Simulation summary

| formula | system | method | remark | net Bader charge per area of the Cl [e/nm²] |
|---|---|---|---|---|
| C54 TiSi2(001) homojunction with 3.4 Cl at./nm² at the interface | bottom first and top last, parallel alignment of close-packed rows, a-axis shortest, c-axis longest | r2SCAN | an idealized interface | -2.7 |
| bcc Mo(110) / 7.1 Cl atoms per nm² / bcc W(110) junction | bottom-to-top order, ≤0.3% strain, close-packed directions aligned | r2SCAN | an idealized interface; a lower structure may exist | -5.2 |
| the MnP-type PtSi(010) / 7.5 Cl atoms per nm² / MnP-type PtSi(010) junction | listed from the bottom up, close-packed rows parallel | r2SCAN | an idealized interface; a lower structure may exist | -5.7 |
| hcp Ru(0001) / 7.2 Cl atoms per nm² / CsCl-type RuAl(110) junction | bottom → top, 15:8 surface cells, ε_max = 2%, close-packed rows ∥ | r2SCAN | an idealized interface; a lower structure may exist | -4.9 |